Computed values

When Ag<sub>4</sub>Mg<sub>5</sub>Tl (space group No. 123) ((001)-plane biaxial strain: +4.5%) is calculated with vdW-DF3-opt2, the density of states within about 0.2 eV of the Fermi energy is 0.321 states/eV per atom.

When Al<sub>2</sub>CuYZn (space group No. 107) is calculated with GGA-PBEsol, the density of states within about 0.2 eV of the Fermi energy is 0.398 states/eV per atom.